Simulation summary

Calculations on a 2D slab of AlBP2 with PBE yield a mean 2D Young's modulus of 82.88 N/m.
Calculations on sudburyite (palladium antimonide) (P = 4 GPa) with PBEsol yield a ΔV/V of -2.985 %.
With HSE06@PBE, we obtain for ordered MoS0.25Se1.75 [P3m1] (biaxial ε_∥ = -1.2%, (0001) plane) a calculated band gap E_g of 1.07 eV.
With LDA, we obtain for C3GeSn2 [P3m1] (P = 2 GPa) a density of states within about 0.2 eV of the Fermi energy of 0.253 states/eV per atom.
With MACE-MPA-0 (machine-learned potential), we obtain for As2In5P2Sb [I-4m2] a ΔE_f of -0.20 eV/atom.
With PBE, we obtain for Al2CoCu [P4/mmm] (under uniaxial strain of -3% in the [001] direction) a V/N of 12.4 Å³ per atom.
With PW91, we obtain for Br8CdLi3Na3 [C2/m] (under biaxial strain of +1.5% in the (100) plane, other dimensions fixed) (remark: doubtful) a hole effective mass (harmonic mean over directions) of 1.570 m_e.
Calculations on Br6CaCs2Sn [P4/mmm] (P = 1 GPa) with HSE06@PBE yield a calculated band gap E_g of 1.58 eV.